{"formula": "AgF₆Sb", "sg": "Ia3̄, cubic", "xc": "r2SCAN+SOC", "valence-band spin splitting Δv [meV]": 0.00, "valence-band spin-splitting coefficient α [eV Å]": 0.00, "conduction-band spin splitting Δc [meV]": 0.00, "spin-splitting parameter α of the conduction band [eV Å]": 0.00}
{"formula": "Pu₂Rb₃Te₆Tl", "sg": "C2/m, monoclinic", "xc": "r2SCAN+rVV10", "energy above the convex hull [meV atom⁻¹]": 58, "cohesive energy (E_coh) [eV/atom]": 3.41, "theoretical density [g/cm3]": 6.11, "ΔEf with SOC [eV/atom]": -1.134}
{"formula": "GaSiS3", "sg": "P-31m", "xc": "r2SCAN+SOC", "valence-band spin splitting Δv [meV]": 0.00, "valence-band spin-splitting coefficient α [eV Å]": 0.00, "conduction-band spin splitting Δc [meV]": 0.00, "spin-splitting parameter α of the conduction band [eV Å]": 0.00}
{"formula": "Ag4Bi3InS8", "sg": "R-3m", "xc": "r2SCAN", "magnitude of CQ(In) [MHz]": 14.8, "In NQR frequency ν_NQR (highest line) [MHz]": 2.43}
{"formula": "Mn₂Pd₄Pt₃", "sg": "C2/m, monoclinic", "xc": "r2SCAN", "stiffness matrix element C11 [GPa]": 275, "stiffness matrix element C12 [GPa]": 168, "stiffness matrix element C13 [GPa]": 126, "stiffness matrix element C22 [GPa]": 237, "stiffness matrix element C23 [GPa]": 156, "stiffness matrix element C33 [GPa]": 278}
{"formula": "AuOSc₂Ti", "sg": "P4/mmm, tetragonal", "xc": "r2SCAN", "R at λ = 450 nm [%]": 51, "R at λ = 550 nm [%]": 55, "R at λ = 633 nm [%]": 51, "R at λ = 650 nm [%]": 51}
{"formula": "O₆PuRa₂U", "sg": "Fm3̄m, cubic", "xc": "r2SCAN+U", "largest spin magnetic moment in an atom-centered sphere [μB]": 4.32}
{"formula": "O₁₂Rb₂RuTe₃", "sg": "R3̄m, rhombohedral", "xc": "HSE06", "computed minimum direct band gap [eV]": 2.27}
{"formula": "GaRuY₄", "sg": "C2/c, monoclinic", "xc": "r2SCAN", "Ga magnetic moment [μB]": -0.05}
{"formula": "C₂Zr₃", "sg": "R3̄m, rhombohedral", "xc": "r2SCAN", "zirconium 4d density of states at the Fermi energy per eV per zirconium atom": 0.59, "carbon 2p density of states at the Fermi energy per eV per carbon atom": 0.067}
{"formula": "AgZrTeO6", "sg": "C2/c", "xc": "r2SCAN", "occupation n_5p per Te atom": 1.2, "normalized first moment of the occupied Te 5p projected density of states about the VBM [eV]": -5.76, "occupation n_2p per O atom": 5.0, "normalized first moment of the occupied O 2p projected density of states about the VBM [eV]": -2.82}
{"formula": "MoNiRu", "sg": "P2₁/m, monoclinic", "xc": "r2SCAN", "R at λ = 450 nm [%]": 66, "R at λ = 550 nm [%]": 64, "R at λ = 633 nm [%]": 64, "R at λ = 650 nm [%]": 64}
{"formula": "RhZr₃", "sg": "I4̄2m, tetragonal", "xc": "r2SCAN", "principal EFG component Vzz at the Rh site [×10²¹ V/m²]": 10.1, "η of the EFG at Rh": 0.75}
{"formula": "Fe₂Mn", "sg": "C2/m, monoclinic", "xc": "r2SCAN", "nearest-neighbour Fe–Fe distance [Å]": 2.46, "nearest-neighbour Mn–Mn distance [Å]": 2.53}
{"formula": "Cr₂CuO₈Pu", "sg": "Cmmm, orthorhombic", "xc": "r2SCAN+U", "average volume per atom [Å³/atom]": 11}
{"formula": "BaCrO₄Sr", "sg": "P2₁/m, monoclinic", "xc": "HSE06", "largest magnitude of the magnetisation integrated over one Cr-centred atomic sphere [μB]": 1.50}
{"formula": "Ag₂ClCsF₂", "sg": "P2₁/m, monoclinic", "xc": "r2SCAN+rVV10", "average Bader volume per Cs atom [Å3]": 35.4, "average Bader volume per Ag atom [Å3]": 19.5, "average Bader volume per Cl atom [Å3]": 28.8, "average Bader volume per F atom [Å3]": 16.2}
{"formula": "CaI₆Pu₂", "sg": "C2/m, monoclinic", "xc": "r2SCAN+rVV10", "net magnetization [T]": 0.001, "degree of spin polarisation at the Fermi energy [%]": 2}
{"formula": "NiSr₂Zn₃", "sg": "Pmm2, orthorhombic", "xc": "r2SCAN", "CIE L*": 85, "CIE 1976 a* coordinate": -2, "CIELAB b*": 6, "chroma in the CIE L*a*b* colour space": 7}
{"formula": "AsGaN₂V₄", "sg": "P6̄m2, hexagonal", "xc": "r2SCAN", "average Bader volume per V atom [Å3]": 9.2, "average Bader volume per Ga atom [Å3]": 19.1, "average Bader volume per As atom [Å3]": 18.3, "average Bader volume per N atom [Å3]": 10.1}
{"formula": "CoFeIr₃", "sg": "R3m, rhombohedral", "xc": "r2SCAN", "ε1 at 633 nm": -21, "Im(ε) at 633 nm": 30}
{"formula": "CdGeSe₄Sr", "sg": "Ama2, orthorhombic", "xc": "r2SCAN+rVV10", "average volume per atom [Å³/atom]": 28}
{"formula": "Sr3In2F12", "sg": "P4/mbm", "xc": "r2SCAN", "me* in the ab plane [m_e]": 0.58, "c-axis electron effective mass [m_e]": 0.60}
{"formula": "In8Bi", "sg": "I4/mmm", "xc": "r2SCAN", "heat of formation [eV/atom]": 0.0}
{"formula": "BaCa₂InRh", "sg": "P4/mmm, tetragonal", "xc": "r2SCAN", "stiffness matrix element C11 [GPa]": 76.1, "stiffness matrix element C12 [GPa]": 17.2, "stiffness matrix element C13 [GPa]": 12.9, "stiffness matrix element C33 [GPa]": 106, "stiffness matrix element C44 [GPa]": 11.9, "stiffness matrix element C66 [GPa]": 17.3}
{"formula": "Al₇AuBa₂", "sg": "P4mm, tetragonal", "xc": "r2SCAN", "shear modulus [GPa]": 36.2, "elastic modulus [GPa]": 90.5, "negative ratio of transverse to axial strain": 0.25, "theoretical density [g/cm3]": 4.72, "bulk modulus [GPa]": 60.2, "elastic anisotropy index Aᵁ": 0.30}
{"formula": "kesterite Cu₂MgSe₄Sn", "xc": "r2SCAN", "stiffness matrix element C16 [GPa]": 1.2}
{"formula": "Cl₈InNa₂Np", "sg": "P1̄, triclinic", "xc": "r2SCAN+rVV10", "net magnetization [T]": 0.15}
{"formula": "SiTa₂Zr", "sg": "Cmcm, orthorhombic", "xc": "r2SCAN", "interband imaginary permittivity ε″ at 0.5 eV": 52, "interband imaginary permittivity ε″ at 0.75 eV": 41, "interband imaginary permittivity ε″ at 1 eV": 39, "interband imaginary permittivity ε″ at 1.25 eV": 33, "interband imaginary permittivity ε″ at 1.5 eV": 27, "interband imaginary permittivity ε″ at 2 eV": 23}
{"formula": "Ag₆Au₅Zn", "sg": "C2/m, monoclinic", "xc": "r2SCAN", "ε1 at 633 nm": -17, "Im(ε) at 633 nm": 2.6}
{"formula": "Ba3ScUS6", "sg": "R-3c", "xc": "r2SCAN+rVV10", "mean Bader charge on barium atoms [e]": 1.48, "mean Bader charge on scandium atoms [e]": 1.81, "mean Bader charge on uranium atoms [e]": 1.89, "mean Bader charge on sulfur atoms [e]": -1.36}
{"formula": "InMgPd₂", "sg": "P4/mmm, tetragonal", "xc": "r2SCAN", "occupation n_4d per Pd atom": 9.5, "centre of gravity of the occupied Pd 4d states with respect to the Fermi energy [eV]": -3.23, "occupation n_5s per In atom": 1.1, "centre of gravity of the occupied In 5s states with respect to the Fermi energy [eV]": -6.54, "occupation n_5p per In atom": 2.3, "centre of gravity of the occupied In 5p states with respect to the Fermi energy [eV]": -3.66}